Simulation summary

TASK predicts that a regular O atom (as a self-trapping site) near the interface of amorphous Al2O3 on amorphous InGaZn4O7 (5.6 Å into the amorphous InGaZn4O7 from interface 1, at a site bonded to 1 In + 2 Zn) (remark: one site in one model; shallow levels aren't counted) has a lowest-formation-energy charge state across the whole amorphous InGaZn₄O₇ band gap of 0.00 e.
HISS predicts that Ga_i near the a-HfO₂/a-InGaZn₄O₇ interface (6.8 Å into the amorphous InGaZn4O7 from interface 1, bonded to 5 O at charge +3) (remark: one site in one model; shallow levels aren't counted; includes a wider rearrangement of the stack; the defect moves or rebonds away from this site) has a lowest-formation-energy charge state across the whole amorphous InGaZn₄O₇ band gap of 3 e.